Simulation summary

Crystal  Symmetry  Theory  Result
barium calcium bromide (Ba$_{2}$CaBr$_{6}$)  P-62m  r²SCAN, of the electrons alone, at long wavelengths  birefringence Δn 0.037; refractive index 1.910
PdAg$_{5}$CdIn intermetallic  P4/mmm  PBEsol, at 300 K with vibrations  mean atomic volume at room temperature from the PBEsol functional with lattice vibrations 17.38 Å³ per atom
Cd$_{3}$PI$_{3}$  Pm  r²SCAN+rVV10  ΔH$_{f}$ -0.50 eV/atom
SrHgPb intermetallic  P6$_{3}$mc  r²SCAN  density 8.99 g/cm3; signed distance to the hull of all other phases (positive above) -42 meV/atom; atomisation energy per atom 2.28 eV/atom; N(E$_{F}$) 0.12 per eV per atom